DFT results

With r2SCAN+rVV10, we obtain for polar orthorhombic HfO<sub>2</sub> (No. 29) with La on 6.25% of cation sites, filling adjacent cation planes perpendicular to the b axis one after another, and compensating vacancies on 1.56% of O sites (zero stress, Hf<sub>30</sub>La<sub>2</sub>O<sub>63</sub> supercell, single domain, axis 1 ∥ long axis, axis 3 ∥ P (fluorite reference)) a clamped-ion contribution to the piezoelectric constant e33 of 0.57 C/m², an internal-strain part of the piezoelectric stress constant e33 of -2.27 C/m² and a clamped-ion elastic constant C33 of 437 GPa. Calculations on La,H-codoped polar orthorhombic HfO<sub>2</sub> (Pca2₁) with La on 3.12% of cation sites and H on 1.56% of anion sites (stress-free, one Hf<sub>31</sub>LaO<sub>63</sub>H SQS, monodomain, 1 = long axis, 3 = polarization direction with fluorite as the nonpolar reference) with r2SCAN+rVV10 yield a clamped-ion contribution to the piezoelectric constant e33 of 0.60 C/m², an internal-strain part of the piezoelectric stress constant e33 of -2.03 C/m² and a clamped-ion elastic constant C33 of 444 GPa. With r2SCAN+rVV10, we obtain for Pca2_1 HfO<sub>2</sub>:Mg with 3.12% Mg on the cation sublattice and 1.56% compensating plus 3.12% uncompensated V_O on the O sublattice (stress-free, one Hf<sub>31</sub>MgO<sub>61</sub> SQS, monodomain, 1 = long axis, 3 = polarization direction with fluorite as the nonpolar reference) a clamped-ion contribution to the piezoelectric constant e33 of 0.57 C/m², an internal-strain part of the piezoelectric stress constant e33 of -2.06 C/m² and a clamped-ion elastic constant C33 of 436 GPa. Calculations on lanthanum- and yttrium-doped Pca2_1 Hf<sub>0.5</sub>Zr<sub>0.5</sub>O<sub>2</sub> with the two dopants on 6.25% and 6.25% of the cation sites respectively and 3.12% of the O sites vacant for charge compensation (stress-free, one Hf<sub>14</sub>Zr<sub>14</sub>La<sub>2</sub>Y<sub>2</sub>O<sub>62</sub> SQS, monodomain, 1 = long axis, 3 = polarization direction with fluorite as the nonpolar reference) with r2SCAN+rVV10 yield a clamped-ion contribution to the piezoelectric constant e33 of 0.49 C/m², an internal-strain part of the piezoelectric stress constant e33 of -1.48 C/m² and a clamped-ion elastic constant C33 of 414 GPa.